DFT results

At the B2GP-PLYP-D3(BJ)//ωB97X-D3(BJ) level, gas-phase negative ion formation via e⁻ + SF$_3$Cl → SF$_3$⁻ + Cl (remark: not checked against measurements) shows a thermochemical threshold at 0 K of -0.69 eV.
At the PBE0-D3(BJ)//ωB97X-D3(BJ) level, the gas-phase ion-pair formation e⁻ + WCp2H2 → WCp2H⁺ + H⁻ + e⁻ (remark: not checked against measurements) shows a thermochemical threshold at 0 K of 8.32 eV.
At the CCSD(T)//ωB97X-D3(BJ) level, the gas-phase dissociative ionization e⁻ + SnH3Me → SnH2Me⁺ + H + 2 e⁻ (remark: not checked against measurements) shows a thermochemical threshold at 0 K of 10.37 eV.
According to ωB97M-V//ωB97X-D3(BJ), the gas-phase dissociative ionization e⁻ + CoCp(CO)2 → CoCp(CO) + CO⁺ + 2 e⁻ (remark: not checked against measurements; unsure, as CCSD(T) disagrees; the double hybrid and the other functionals disagree) has a thermochemical threshold at 0 K of 15.32 eV.
At the PBE0-D3(BJ)//ωB97X-D3(BJ) level, the gas-phase dissociative electron attachment e⁻ + MgMeCl → MgCl⁻ + CH3 (remark: not checked against measurements) shows a thermochemical threshold at 0 K of 1.07 eV.
At the B2GP-PLYP-D3(BJ)//ωB97X-D3(BJ) level, the gas-phase dissociative electron attachment e⁻ + TaMeCl2 → TaMeCl + Cl⁻ (remark: not checked against measurements; a ground state's spin is unsure) shows a thermochemical threshold at 0 K of 1.66 eV.
According to PBE0-D3(BJ)//ωB97X-D3(BJ), the gas-phase dipolar dissociation e⁻ + FeH(CO)$_2$ → FeH(CO)⁻ + CO⁺ + e⁻ (remark: not checked against measurements; a ground state's spin is unsure) has a thermochemical threshold at 0 K of 13.95 eV.
According to PBE0-D3(BJ)//ωB97X-D3(BJ), the production of OH⁻ plus TiCl(OH)$_2$ by dissociative attachment of a free electron to vapor-phase TiCl(OH)$_3$ (remark: not checked against measurements) has a thermochemical threshold at 0 K of 2.75 eV.
At the ωB97M-V//ωB97X-D3(BJ) level, the gas-phase dissociative ionization e⁻ + MoOCl(NMe2) → MoOCl + NMe2⁺ + 2 e⁻ (remark: not checked against measurements; a ground state's spin is unsure; the ion is taken intact, though it has a lower isomer) shows a thermochemical threshold at 0 K of 12.13 eV.
At the PBE0-D3(BJ)//ωB97X-D3(BJ) level, the gas-phase ion-pair formation e⁻ + InMe(dmae) → In(dmae)⁺ + CH3⁻ + e⁻ (dmae: 2-dimethylaminoethoxo) (remark: not checked against measurements) shows a thermochemical threshold at 0 K of 8.32 eV.
At the CCSD(T)//ωB97X-D3(BJ) level, the gas-phase dissociative ionization e⁻ + AlMe(iPr) → AlMe⁺ + iPr + 2 e⁻ (remark: not checked against measurements) shows a thermochemical threshold at 0 K of 9.25 eV.
At the PBE0-D3(BJ)//ωB97X-D3(BJ) level, the gas-phase dissociative electron attachment e⁻ + ZrOF → ZrF⁻ + O (remark: not checked against measurements) shows a thermochemical threshold at 0 K of 6.76 eV.